transition state for diffusion of N into the Mo/Si-terminated tetragonal MoSi2(110) surface, weakest-bound atom of a 9.3 atoms/nm² N adlayer (5 per supercell), between its preferred adsorption site and its preferred subsurface site in the top 2.15 Å, others still adsorbed by rev-vdW-DF2 (remark: the layer reconstructs the surface, and other reconstructions may be lower; a whole plane shifted sideways, so it may depend on the slab's size) => N vibrational frequency (lower of two transverse modes, frozen lattice) 428 1/cm, frozen-host vibration frequency of the nitrogen atom for the harder of its two modes transverse to the path 740 1/cm
ferroelectric orthorhombic HfO2, complex formed by a substitutional Si impurity at the Hf site and a substitutional Ta impurity at the Hf site, charge +1, C1 symmetry, local vibrational mode: the 2nd highest of 3, mainly a stretch of O-Si by r2SCAN meta-GGA (remark: its lab check passed, but had no case like this; the structure may be metastable in r2SCAN) => harm. freq. 877 1/cm, harmonic frequency with the defect's ²⁸Si replaced by ³⁰Si 875 1/cm
(101) surface of α-cristobalite SiO2 with 4.9 Q³ silanols/nm², band of the Mo-Cl stretch of Cl bonded to Mo (one mode per cell) at the reacting site after the step O-MoCl4* + H2O → O-MoCl3(OH)* + HCl (earlier: MoCl5 binds at O-H and loses Cl as HCl), computational cell 1.6 nm² in area by DFT (PBEsol) (remark: such values missed their lab check in r2SCAN+rVV10; the product may have lower forms; less sure, as it couples to atoms that were held) => harm. freq. 422 1/cm
H2O + GeF(OH)2(GeH3) → GeH4 + GeF(OH)3 (in water), 1 M in pure H2O, no dissociation, no explicit solvent waters by LC-ωPBE-D3(BJ)/SMD//B3LYP-D4 (remark: checked against only a few measurements) => Gibbs free energy of reaction at 25 °C -0.4 kJ mol⁻¹
TiSi2 deposition via Ti(C6H6)2(g) + 2 SiHCl3(g) + 20 H2(g) → TiSi2(s) + 12 CH4(g) + 6 HCl(g) by ωB97M(2) with measured sublimation enthalpies and rev-vdW-DF2's formation energy of the solid (remark: the same calculation in ωB97M-V missed its lab check) => 298 K reaction enthalpy -8.89 eV
amorphous InGaZnO4 surface model (OH coverage = 6.9 nm⁻²), band of the rock of SiH2 bonded to two O (mixed with the bend of OH bonded to Ga and Si; one mode per cell) at the reacting site after the step O-SiH2(NHtBu)* + H2O → O-SiH2(OH)* + tBuNH2 (earlier: SiH2(NHtBu)2 binds at O-H and loses NHtBu as tBuNH2), computational cell 1.2 nm² in area by DFT (PBEsol) (remark: such values missed their lab check in r2SCAN+rVV10; one small patch, and a learned potential made the glass; the product may have lower forms) => harm. freq. 640 1/cm
thermal ALD of NiSi2 on Si-terminated NiSi2(111) from Ni(EtCp)2, then SiH4, doses: 10 Pa for 2 s then 100 Pa for 10 s, with 5 s purges by a mean-field microkinetic model on rev-vdW-DF2 (worse than guessing on published processes) (remark: this model missed its lab check; growth from the precursor alone may be false; the model has no sink for the precursor's carbon, so any that stays limits growth; saturation is unsure, as dense layers rebuild the surface; no growth of NiSi2; that may be false, as this functional puts deposition too far uphill) => net growth per cycle (GPC) of Ni at 100 °C 0.065 atoms/nm², net growth per cycle (GPC) of Si at 100 °C 0.00 atoms/nm²
monoclinic ZrO2, complex formed by a substitutional Ga impurity at the Zr site and a substitutional N impurity at the O site, charge +3, at a 3-fold site of O, C1 symmetry, local vibrational mode: the 2nd highest of 2, mainly a stretch of O-N by r2SCAN meta-GGA (remark: its lab check passed, but had no case like this) => harm. freq. 992 1/cm, ν̃_harm (¹⁴N → ¹⁵N at the defect's N) 971 1/cm, ω_harm (¹⁶O→¹⁸O, one O at 1.36 Å from defect N) 975 1/cm